| compound | space group | case | method | computed band gap [eV] |
|---|---|---|---|---|
| cubic MoNb2Ta | Fm-3m | cell parameters taken from Nb2WMo | r²SCAN | 0.00 |
| tetragonal Ba4Br10Sn | I4/m | - | BLYP | 3.55 |
| orthorhombic ordered In0.875Al0.125As | Pmm2 | cell parameters taken from In7AlSb8 | OFR2 | 0.00 |
| Mg6CuGa | Amm2 | +0.75% shear strain between [100] and [010] | r²SCAN | 0.00 |